monoclinic Cu<sub>2</sub>TiSe<sub>3</sub> [C2/m, monoclinic]; HSEsol; formation energy from the elements -0.81 eV per atom
TiTaN [P4/nmm]; r2SCAN meta-GGA; phonon-limited resistivity at 300 K along the most conductive direction (r2SCAN) 26.97 uOhm cm; resistivity ratio of the least conductive to the most conductive direction at the r2SCAN level 2.21; Ziman resistivity ρ<sub>e</sub>-ph at T = 77 K (r²SCAN) 4.14 uOhm cm; phonon-limited temperature coefficient of resistivity α (r2SCAN, 300 K) 0.414 % per K; Drude momentum relaxation time at T = 300 K calculated with r²SCAN 10.8 fs; Drude plasma frequency calculated with r2SCAN 3.70 eV
rhombohedral ZnInGaO<sub>4</sub> [R3m, rhombohedral]; r2SCAN meta-GGA; BTE-calculated LTC along the a axis at 300 K using r2SCAN 25.22 W/(m K); r2SCAN lattice thermal conductivity κ<sub>L</sub> in the b direction at 300 K from the phonon Boltzmann equation 25.22 W/(m K); κ<sub>L</sub>,c(300 K) from DFT (r2SCAN) + phonon BTE 16.75 W/(m K); phonon MFP at 50% of cumulative κ<sub>L</sub> at 300 K from the Boltzmann transport equation with r2SCAN 133.0 nm; r2SCAN-BTE orientationally averaged lattice thermal conductivity at 300 K in the isotopically pure limit 22.88 W/(m K); r2SCAN BTE 4ph share of heat-carrying phonon scattering at T = 300 K 5.8 %
orthorhombic Ni<sub>3</sub>Cu<sub>13</sub> [Amm2, orthorhombic], (001) surface, without spin polarization; r2SCAN meta-GGA; surface formation energy 1.74 J m⁻²
monoclinic PdNb<sub>2</sub>O<sub>6</sub> [C2/c, monoclinic]; r2SCAN+U; theoretical E<sub>gap</sub> 1.12 eV
tetragonal YPd<sub>12</sub>Bi<sub>3</sub> [P4/mmm, tetragonal]; r2SCAN meta-GGA; theoretical density 12.02 g/cm3; formation energy ΔE<sub>cp</sub> relative to the most competing phases 16 meV/atom; cohesive energy per atom 4.15 eV per atom; density of states at the Fermi level 0.51 per eV per atom
tetragonal La<sub>2</sub>Pt<sub>4</sub>ZnSi<sub>3</sub> [P-4m2, tetragonal], (100) surface; r2SCAN meta-GGA; surface formation energy 1.28 J m⁻²
tetragonal AgCd<sub>2</sub>GaTe<sub>4</sub> [I-42m, tetragonal]; HSE06 hybrid DFT; theoretical E<sub>gap</sub> 1.41 eV
monoclinic Ba<sub>3</sub>Ag<sub>3</sub>Zn [C2/m, monoclinic], (001) surface; r2SCAN meta-GGA; surface formation energy 0.45 J m⁻²
Sb2TeS2 [C2/m]; strained cells' stresses (r2SCAN+rVV10); P-wave modulus M as provided to AMSET 40 GPa
orthorhombic TiNiSi [Pnma]; r2SCAN meta-GGA; theoretical density 5.75 g/cm3; formation energy ΔE<sub>cp</sub> relative to the most competing phases -81 meV/atom; cohesive energy per atom 5.54 eV per atom; density of states at the Fermi level 0.12 per eV per atom
Al2Si2O7 [C2/c], gap: G0W0, wavelength: 308, thickness: 500; r2SCAN with independent particles and G0W0's gap, at 308 nm; index of refraction at λ = 308 nm (if hν is below the direct bandgap) 1.59; Δn at 308 nm (for hν < direct E<sub>g</sub>) 0.013
orthorhombic CuRuO<sub>4</sub> [Pnc2, orthorhombic]; r2SCAN, with independent particles; k (film, λ = 248 nm) 1.44; n (film, λ = 248 nm) 1.78
rhombohedral CaMnO<sub>2</sub> [R-3m, rhombohedral]; HSE06 hybrid DFT; theoretical minimum direct band gap 4.17 eV
rhombohedral ZnGa<sub>4</sub>As<sub>4</sub>S [R3m, rhombohedral]; DD-RSH-CAM with spin-orbit coupling; theoretical E<sub>gap</sub> 1.57 eV
orthorhombic MgInCrS<sub>4</sub> [Imma, orthorhombic]; r2SCAN, with PBEsol+U's ε∞; ε(0) 11.6